Task: estimate the DFT (PBE) result for WN2 (space group Fd-3m) (+4.5% uniaxial strain along [001]) (remark: doubtful).
Answer: ε$_s$ 33.5

Task: estimate the DFT (PBE) result for RbCl (space group Pm-3m) (+2% biaxial strain in the (111) plane).
Answer: ε$_s$ 10.5
Experiment gives unstrained RbCl (Fm-3m) a static permittivity of 5 (at 2 MHz).

Task: estimate the DFT (PBE) result for SrCaNCl (space group R3m).
Answer: ε$_s$ 15.4

Task: estimate the DFT (PBEsol) result for rhombohedral GaAl$_3$O$_6$ (space group R-3) (-2% biaxial strain in the (0001) plane).
Answer: ε$_s$ 9.3